compound; symmetry; case; method; remark; magnetic moment [μB per atom]
SnRh2Np2; P4/mbm; +3% uniaxial strain parallel to [001]; TASK; -; 1.48
CoTi; Pm-3m; -; DFT-r2SCAN; -; 0.45
CuSc2GeO5; P3m1; -; DFT-HSE06; -; 0.11
Pt2Co7Y3; R-3m; -; r²SCAN+rVV10; -; 0.83
GaMn6Ge; P4/mmm; (100)-plane biaxial strain: +1%; DFT-PBEsol; -; 0.27
Ag4Mo; I4/m; -; PBEsol+SOC; -; 0.48
C4H12Cl2CuN20; P4nc; -; HSE06+D3(BJ); -; 0.03
Cu2FeSnS4; I-42m; -; WC; not the ground state; 0.46
MnPdCoFe3; P3m1; -; DFT (LDA); -; 1.63
CuPtCe2Mg4; Amm2; [100], [010] shear strain component = +1.12%; mBEEF; -; 0.32
Eu2PBr; R-3m; -; DFT-HSE06; -; 3.50
Ni2Sr3O5; Cmmm; -; DFT (LDA); -; 0.05
Pd3Fe2; Cmcm; FM configuration; DFT-r2SCAN; -; 1.47
Mn3MoS4; P-43m; -; DFT-PBEsol; doubtful; 1.12
Ti3GeO; Pm-3m; -; DFT-HSE06; -; 0.81
CoCu2GeTe4; I-42m; -; WC; not the ground state; 0.29